- (11$\bar{2}$0) HgSTeZn surface in P3m1, trigonal, 8.6 Å film: HSE06+D3(BJ) calculated band gap 2.02 eV